Zr6RhNi (space group Pm-3) (in the Nb6RhNi lattice) was studied in r²SCAN, where its D(E) averaged from about 0.2 eV below to about 0.2 eV above E_F equals 0.955 states/eV per atom.
Within r²SCAN, YTlSSe (space group P-6m2) (-1.2% uniaxial strain along [0001]) is found to have a calculated energy gap of 1.55 eV.
Ba2CaTaO6 (space group C2/m) was studied in OFR2, where its formation enthalpy equals -2.92 eV/atom.
Within HSE06, InAl2P3 (space group I-4m2) (+1% biaxial strain in the (001) plane) is found to have a calculated E_g (direct) of 2.525 eV.